Simulation summary

We ran r2SCAN+rVV10 on a Br atom (bonded to 3 Ir of the surface) of reacted TiBr4 (split into Br3Ti (on Ir and O) and Br (on Ir)) on Ir(111)-(2×2)-O (θ = 1/4, fcc sites) (surface coverage 0.98 nm⁻²) (remark: other products may be lower) and found that its minimum Br–Ir bond distance to the substrate is 2.61 Å, its Br-Ir bond length to surface (max) is 2.64 Å and its height along the surface normal, measured from the adsorbate-free slab's topmost heavy atom is 0.9 Å.